1. the reaction HCOOH* → CHOH* + O* on Ru(10-11): optB88-vdW//rev-vdW-DF2 (remark: the same calculation in rev-vdW-DF2 missed its lab check) activation barrier relative to the adsorbed reactant 0.56 eV, apparent activation barrier, referenced to the gas-phase reactant -0.51 eV